Simulation summary

According to LAK on r2SCAN geometries, a Zn atom (bonded to 4 O; 3.58 Å from the defect) at interstitial H (charge -1; as a hydroxyl; nearest metals Ga at 2.2 Å, Zn at 2.4 Å, Ga at 2.4 Å, In at 2.9 Å and Ga at 3.0 Å) in amorphous InGaZnO4 (remark: such values missed their lab check; a learned potential made the glass; metals trap two of the electrons, and in HSE06 such forms are almost never as stable as charge +1; includes a lasting rearrangement of the glass) has a C_Q(⁶⁷Zn) of -14.8 MHz. At the ωB97M(2)//PBE0-D3(BJ) level, the gas-phase reaction Sn(dmamp)2 + HF → SnF(dmamp) + Hdmamp (dmamp: 1-dimethylamino-2-methyl-2-propoxo) (remark: not checked against measurements; the saddle lies below the separated products; the reactants first form a complex; the barrier from the reactants' complex may be much higher) shows a single-step enthalpy barrier at 298 K from separated reactants of -26.4 kJ/mol. According to B2GP-PLYP-D3(BJ)//ωB97X-D3(BJ), the gas-phase dissociative electron attachment e⁻ + Nb(O)Me3 → Nb(O)Me2⁻ + CH3 (remark: not checked against measurements; a ground state's spin is unsure) has a thermochemical onset at 0 K of 2.18 eV. At the r2SCAN-D4//ωB97X-D3(BJ) level, gaseous Au(PF3) (name: (trifluorophosphine)gold) (remark: not checked against measurements) shows a vertical ionization energy of 7.67 eV, an AIE of 7.39 eV, an EA_v of 1.02 eV, an adiabatic electron affinity E_ea of 2.10 eV and a VDE (anion) of 2.81 eV. According to PBEsol on r2SCAN geometries, one additional Al atom in an amorphous borosilicate network with four B atoms per 15 Si atoms (net charge +1, mean of the cells) (remark: not checked against measurements; the glass is a bond-switching model) has an effective migration barrier over 10 Å, measured from the lowest site of 2.46 eV. At the r2SCAN+rVV10 level, cerium-doped tetragonal-phase Hf0.5Zr0.5O2 (P42/nmc), doping level 12.5% of cation sites (0 GPa, Hf14Zr14Ce4O64 quasirandom supercell, single configuration) shows an effective coordination number (ECN) of Ce of 7.5, an average first-shell bond length of Ce of 2.294 Å, an effective coordination number (ECN) of Hf of 6.6, an average first-shell bond length of Hf of 2.143 Å, an effective coordination number (ECN) of Zr of 6.8 and an average first-shell bond length of Zr of 2.165 Å. At the RPBE//r2SCAN+rVV10 level, the reaction 1/2 H2(g) → H(surface) on initially unpassivated TiN(100) with hydrogen adsorbed to an areal density of 16.8 atoms/nm² (surface area of 0.71 nm² per cell) (remark: not checked against measurements; a rebuilt layer, which a real surface needn't reach) shows a coverage-averaged reaction energy, 0 → this coverage of 0.12 eV and an incremental reaction energy, averaged from 11.2 per nm² up to this coverage of 0.09 eV. At the optB88-vdW//r2SCAN+rVV10 level, pivalic acid adsorbed on clean Mo(110) (A = 1.12 nm² per cell) (remark: not checked against measurements) shows an adsorption energy of the intact molecule, negative when bound of -1.94 eV. At the ωB97M-V//ωB97X-D3(BJ) level, gaseous Mo(PF3)2 (name: bis(trifluorophosphine)molybdenum) (remark: a ground state's spin is unsure) shows a ground-state multiplicity of 3. At the unimolecular rate theory on CCSD(T)//PBE0-D3(BJ) level, gaseous WOBr2 (at 10 Pa with 100 Pa N2 as the bath gas) (remark: the same calculation in ωB97M-V missed its lab check on main-group rates; a ground state's spin is unsure) shows a log k upper limit (base 10, k in s⁻¹) for total one-step unimolecular decomposition at 100 °C of -39.6, a log k upper limit (base 10, k in s⁻¹) for total one-step unimolecular decomposition at 200 °C of -28.6, a log k upper limit (base 10, k in s⁻¹) for total one-step unimolecular decomposition at 300 °C of -21.5 and a log k upper limit (base 10, k in s⁻¹) for total one-step unimolecular decomposition at 400 °C of -16.6. According to rev-vdW-DF2 on r2SCAN+rVV10 geometries, one HCl molecule in a-SiOCN containing 11 at.% H (Si40O40N18C10H14 cell) (diffusion bottleneck in a single cell, its center 1.96 Å from the closest atom of the guest-free glass, closest contact d(H–O) = 2.07 Å) (remark: not checked against measurements; the glass is a bond-switching model; for the intact gas, which may also react with the glass) has a permeation barrier (highest point on the lowest-barrier path through the glass, relative to the free gas) of 0.30 eV and a diffusion barrier (highest point on the lowest-barrier path through the glass, relative to the lowest-energy site) of 0.88 eV. At the PBEsol on HSE06 geometries level, P_N in AlN (aluminum nitride) (charge +3, spin 1/2, about C1 symmetry, nucleus: P with 1 N at 1.78 Å and 4 Al at 2.22 to 2.51 Å, part of the defect and with the most spin) (remark: a lower, rearranged state exists) shows a Voronoi spin population of the atom of 0.458 electrons.